DFT results

Formula & Symmetry & Case & Method & Remark & Result \\
\hline
barium titanium tin oxide (Ba$_2$TiSnO$_6$) & P4/mmm, No. 123 & biaxial ε$_∥$ = -2.25%, (001) plane & DFT (PBEsol) & - & energy relative to the unstrained cell 15.74 meV/atom; mean in-plane stress, positive in tension -8.542 GPa \\
lithium tantalum niobium oxide (Li$_2$TaNbO$_6$) & R3, No. 146 & [1$\bar{1}$00], [11$\bar{2}$0] shear strain component = +4.5% & PET-OMAD-S (machine-learned potential) & - & energy relative to the unstrained cell 5.169 meV/atom; shear stress 3.480 GPa \\
NiSi$_3$P$_4$ & I$\bar{4}$2m, No. 121 & +4.5% strain along [110], no Poisson relaxation & DFT-LDA & - & energy relative to the unstrained cell 20.65 meV/atom; uniaxial stress, positive in tension 8.326 GPa \\
cobalt zinc silicide (Co$_3$ZnSi$_5$) & P3m1, No. 156 & biaxial ε$_∥$ = +1.2%, (0001) plane & PET-OMAD-S (machine-learned potential) & - & energy relative to the unstrained cell 3.283 meV/atom; mean in-plane stress, positive in tension 3.317 GPa \\
MgBi2TiO6 & R-3 & +3% biaxial strain in the (0001) plane, other dimensions held & vdW-DF & - & energy relative to the unstrained cell 18.31 meV/atom; mean in-plane stress, positive in tension 6.876 GPa \\
WMo3Te8 & P-6m2 & -3% uniaxial strain along [11-20], other dimensions held & DFT-LDA & - & energy relative to the unstrained cell 10.77 meV/atom; uniaxial stress, positive in tension -4.965 GPa \\
AlGaBiInSb$_4$ & Aem2, No. 39 & biaxial ε$_∥$ = -1%, (100) plane & PET-OMat-S (machine-learned potential) & - & energy relative to the unstrained cell 1.026 meV/atom; mean in-plane stress, positive in tension -0.451 GPa \\
kesterite SnZnCu$_2$Se$_4$ & I$\bar{4}$, No. 82 & +2% uniaxial deformation along [110] & DFT (PBEsol) & - & energy relative to the unstrained cell 1.938 meV/atom; uniaxial stress, positive in tension 1.407 GPa \\
titanium niobium oxide (TiNbO$_4$) & Cmmm, No. 65 & +3% uniaxial deformation along [001] & PET-OMat-S (machine-learned potential) & - & energy relative to the unstrained cell 8.377 meV/atom; uniaxial stress, positive in tension 7.249 GPa \\
tantalum titanium carbide (Ta$_5$TiC$_6$) & Cmmm, No. 65 & +1.5% strain along [100], no Poisson relaxation & DFT (PBEsol) & - & energy relative to the unstrained cell 5.006 meV/atom; uniaxial stress, positive in tension 10.05 GPa \\
YSc2N3 & I4/mmm & +1.6% biaxial strain in the (001) plane & r2SCAN meta-GGA & - & energy relative to the unstrained cell 7.396 meV/atom; mean in-plane stress, positive in tension 5.997 GPa \\
AlB$_3$N$_4$ & P3m1, No. 156 & biaxial ε$_∥$ = -2%, (11$\bar{2}$0) plane & PET-MAD-S 1.6 (machine-learned potential) & - & energy relative to the unstrained cell 14.61 meV/atom; mean in-plane stress, positive in tension -17.26 GPa \\
Cd4Hg2STe5 & P3m1 & +2% uniaxial strain along [0001], other dimensions held & MACE-MPA-0 (machine-learned potential) & - & energy relative to the unstrained cell 2.586 meV/atom; uniaxial stress, positive in tension 1.172 GPa \\
GeSi$_5$N$_8$ & Pm, No. 6 & (010)-plane biaxial strain: -2.4%, cell clamped out of plane & DFT-LDA & doubtful & energy relative to the unstrained cell 23.83 meV/atom \\
indium gallium phosphide (In$_2$GaP$_3$) & P3m1, No. 156 & biaxial ε$_∥$ = +1.5%, (0001) plane & GFN1-xTB (tight binding) & - & energy relative to the unstrained cell 4.337 meV/atom; mean in-plane stress, positive in tension 1.831 GPa \\
cesium thallium bismuth bromide (Cs$_2$TlBiBr$_6$) & Fm$\bar{3}$m, No. 225 & biaxial ε$_∥$ = +0.75%, (001) plane & PET-OMat-S (machine-learned potential) & - & energy relative to the unstrained cell 0.513 meV/atom; mean in-plane stress, positive in tension 0.242 GPa \\
Cu-In-Sn compound Cu$_4$In$_3$Sn & Pmm2, No. 25 & +2.4% strain along [001], no Poisson relaxation & MACE-MPA-0 (machine-learned potential) & - & energy relative to the unstrained cell 3.508 meV/atom; uniaxial stress, positive in tension 2.439 GPa \\
indium gallium arsenide (In$_3$GaAs$_4$) & R3m, No. 160 & +1.2% uniaxial deformation along [0001] & DFT (PBE) & - & energy relative to the unstrained cell 1.100 meV/atom; uniaxial stress, positive in tension 1.065 GPa \\
Zn$_2$SeTe & P3m1, No. 156 & [11$\bar{2}$0], [1$\bar{1}$00] shear strain component = +4.5% & DFT (PBE) & - & energy relative to the unstrained cell 3.874 meV/atom; shear stress 1.043 GPa \\
Mg4SeTe3 & P3m1 & +1.5% biaxial strain in the (0001) plane, other dimensions held & DFT (PBE) & - & energy relative to the unstrained cell 3.664 meV/atom; mean in-plane stress, positive in tension 1.169 GPa \\
gallium aluminum arsenide (Ga$_3$AlAs$_4$) & I$\bar{4}$2m, No. 121 & +1% uniaxial deformation along [100] & MACE-MPA-0 (machine-learned potential) & - & energy relative to the unstrained cell 0.400 meV/atom; uniaxial stress, positive in tension 0.540 GPa \\
ZnCdCl$_2$Br$_2$ & Cm, No. 8 & biaxial ε$_∥$ = +1%, (100) plane & PBE+D3(BJ) & - & energy relative to the unstrained cell 0.952 meV/atom; mean in-plane stress, positive in tension 0.737 GPa \\
GeBi$_2$Sb$_2$Te$_7$ & P$\bar{3}$m1, No. 164 & -3% uniaxial deformation along [11$\bar{2}$0] & rev-vdW-DF2 & - & energy relative to the unstrained cell 5.107 meV/atom; uniaxial stress, positive in tension -1.683 GPa \\
w-BN & P63mc & +1.5% biaxial strain in the (10-10) plane & DFT (PBEsol) & - & energy relative to the unstrained cell 8.194 meV/atom; mean in-plane stress, positive in tension 14.61 GPa \\